First-principles data

compound	system	method	remark	NQCC C_Q for ¹⁷O [MHz]	electric field gradient asymmetry parameter
melt-quenched amorphous InGaZnO4 (quench rate 3 K/ps)	O atom (bonded to 1 In and 2 Ga; 2.98 Å from the defect) at an O vacancy holding one H (charge -1; as H on metal; the missing O was bonded to 1 In, 1 Ga and 2 Zn; nearest metals Ga at 1.2 Å, Ga at 1.7 Å, Ga at 2.8 Å, Zn at 3.0 Å and In at 3.3 Å)	r2SCAN meta-GGA	such values missed their lab check; a learned potential made the glass; it may ionize in a larger cell; metals trap two of the electrons, and in HSE06 such forms are almost never as stable as charge +1	3.99	0.34